Simulation summary

Ba₂LaUO₆ (R3̄); r²SCAN+U shifted to the HSE06 gap; absorption threshold for vertical transitions at α = 1 μm⁻¹ 5.43 eV; theoretical onset energy in excess of the band gap Eg 1.48 eV; absorption threshold for vertical transitions at α = 10 μm⁻¹ 5.71 eV; direct optical absorption coefficient α at λ = 589 nm 0.00 per μm; photovoltaic efficiency limit of a 0.5 μm film from direct optical transitions 0.0 %
Na₂HPO₃·5H₂O (Pmn2₁); r²SCAN+rVV10 shifted to the HSE06 gap; absorption threshold for vertical transitions at α = 1 μm⁻¹ 7.91 eV; theoretical onset energy in excess of the band gap Eg 0.73 eV; absorption threshold for vertical transitions at α = 10 μm⁻¹ 8.22 eV; direct optical absorption coefficient α at λ = 589 nm 0.00 per μm; photovoltaic efficiency limit of a 0.5 μm film from direct optical transitions 0.0 %
Pr(SO₄)Cl (P2₁/c); r²SCAN shifted to the HSE06 gap (remark: 4f levels left out); absorption threshold for vertical transitions at α = 1 μm⁻¹ 6.69 eV; theoretical onset energy in excess of the band gap Eg 0.42 eV; absorption threshold for vertical transitions at α = 10 μm⁻¹ 7.02 eV; direct optical absorption coefficient α at λ = 589 nm 0.00 per μm; photovoltaic efficiency limit of a 0.5 μm film from direct optical transitions 0.0 %
KThF₅ (C2/c); r²SCAN shifted to the HSE06 gap; absorption threshold for vertical transitions at α = 1 μm⁻¹ 9.37 eV; theoretical onset energy in excess of the band gap Eg 0.15 eV; absorption threshold for vertical transitions at α = 10 μm⁻¹ 9.78 eV; direct optical absorption coefficient α at λ = 589 nm 0.00 per μm; photovoltaic efficiency limit of a 0.5 μm film from direct optical transitions 0.0 %
K₄OF₂ (Pbam); r²SCAN shifted to the HSE06 gap; absorption threshold for vertical transitions at α = 1 μm⁻¹ 3.37 eV; theoretical onset energy in excess of the band gap Eg 0.17 eV; absorption threshold for vertical transitions at α = 10 μm⁻¹ 4.54 eV; direct optical absorption coefficient α at λ = 589 nm 0.00 per μm; photovoltaic efficiency limit of a 0.5 μm film from direct optical transitions 1.8 %
K₃Ca₂OsO₆ (C2/m); r²SCAN shifted to the HSE06 gap; absorption threshold for vertical transitions at α = 1 μm⁻¹ 3.07 eV; theoretical onset energy in excess of the band gap Eg 0.09 eV; absorption threshold for vertical transitions at α = 10 μm⁻¹ 3.17 eV; direct optical absorption coefficient α at λ = 589 nm 0.00 per μm; photovoltaic efficiency limit of a 0.5 μm film from direct optical transitions 2.4 %
Ag₂ZnP₂O₇ (P4₂/mnm); r²SCAN shifted to the HSE06 gap; absorption threshold for vertical transitions at α = 1 μm⁻¹ 4.89 eV; theoretical onset energy in excess of the band gap Eg 0.85 eV; absorption threshold for vertical transitions at α = 10 μm⁻¹ 6.86 eV; direct optical absorption coefficient α at λ = 589 nm 0.00 per μm; photovoltaic efficiency limit of a 0.5 μm film from direct optical transitions 0.0 %
Ga(SO₄)F (C2/c); r²SCAN shifted to the HSE06 gap; absorption threshold for vertical transitions at α = 1 μm⁻¹ 7.25 eV; theoretical onset energy in excess of the band gap Eg 1.00 eV; absorption threshold for vertical transitions at α = 10 μm⁻¹ 8.16 eV; direct optical absorption coefficient α at λ = 589 nm 0.00 per μm; photovoltaic efficiency limit of a 0.5 μm film from direct optical transitions 0.0 %
PbZnF₆ (R3̄); r²SCAN shifted to the HSE06 gap; absorption threshold for vertical transitions at α = 1 μm⁻¹ 4.48 eV; theoretical onset energy in excess of the band gap Eg 0.39 eV; absorption threshold for vertical transitions at α = 10 μm⁻¹ 5.29 eV; direct optical absorption coefficient α at λ = 589 nm 0.00 per μm; photovoltaic efficiency limit of a 0.5 μm film from direct optical transitions 0.0 %
β-ThCl₄; r²SCAN+rVV10 shifted to the HSE06 gap; absorption threshold for vertical transitions at α = 1 μm⁻¹ 5.53 eV; theoretical onset energy in excess of the band gap Eg 0.21 eV; absorption threshold for vertical transitions at α = 10 μm⁻¹ 5.78 eV; direct optical absorption coefficient α at λ = 589 nm 0.00 per μm; photovoltaic efficiency limit of a 0.5 μm film from direct optical transitions 0.0 %
RbInS₂ (I4/mcm); r²SCAN+rVV10 shifted to the HSE06 gap; absorption threshold for vertical transitions at α = 1 μm⁻¹ 3.31 eV; theoretical onset energy in excess of the band gap Eg 0.03 eV; absorption threshold for vertical transitions at α = 10 μm⁻¹ 4.13 eV; direct optical absorption coefficient α at λ = 589 nm 0.00 per μm; photovoltaic efficiency limit of a 0.5 μm film from direct optical transitions 2.1 %
Cs₃Hf₂P₅S₁₈ (Cc); r²SCAN+rVV10 shifted to the HSE06 gap; absorption threshold for vertical transitions at α = 1 μm⁻¹ 3.26 eV; theoretical onset energy in excess of the band gap Eg 0.10 eV; absorption threshold for vertical transitions at α = 10 μm⁻¹ 3.82 eV; direct optical absorption coefficient α at λ = 589 nm 0.00 per μm; photovoltaic efficiency limit of a 0.5 μm film from direct optical transitions 2.5 %